Calculated properties

MnFe2Pt2Ni5 (space group P4mm)
functional: DFT-PBEsol
density of states within about 0.4 eV of the Fermi level: 1.230 states/eV per atom
spin polarisation near the Fermi level: -25.95 %
largest spin moment on one atom: 3.236 μB

Al2Ga3N2SbP2 (space group No. 8)
functional: DFT-r2SCAN
formation energy: -0.43 eV/atom

VLi2KO4 (space group No. 121)
functional: DFT-r2SCAN
remark: doubtful
hole mass (harmonic mean over directions): 2.913 m_e

Sn3S4Se2, nanosheet
functional: rSCAN
ionization potential: 6.57 eV

Au2Ni3CoMn2N (space group No. 42)
functional: DFT-PBEsol
volume: 11.7 Å³/atom

NbLaCa2O6 (space group No. 7), Cl-for-O substitution (site 6 of 6), 1-in-24 replacement
functional: DFT-r2SCAN
substitution energy: 3.30 eV

IrKF6 (11-20) surface (space group No. 166), 3.8-Å-thick slab
functional: HISS
largest spin moment on one atom: 1.191 μB

SnIrMnTi (110) surface (space group No. 216), 6.5-Å-thick slab
functional: r2SCAN+rVV10
remark: doubtful
largest spin moment on one atom: 4.306 μB

Ti6CN2O3 (space group C2/m)
functional: r2SCAN+D3(BJ)-ATM
formation energy: -2.27 eV/atom

C40 CrSi2 (space group No. 180), Te-for-Si substitution, 1-in-18 replacement
functional: DFT-r2SCAN
substitution energy: 4.83 eV

NiCrP (001) surface (space group No. 62), 6.7-Å-thick slab
functional: optPBE-vdW
remark: not the ground state
density of states within about 0.2 eV of the Fermi level: 0.830 states/eV per atom
spin polarisation near the Fermi level: 16.42 %
largest spin moment on one atom: 2.851 μB

Ag2CaGeSi (100) surface (space group No. 107), 8.5-Å-thick slab
functional: HSE03
remark: doubtful
density of states within about 0.2 eV of the Fermi level: 0.319 states/eV per atom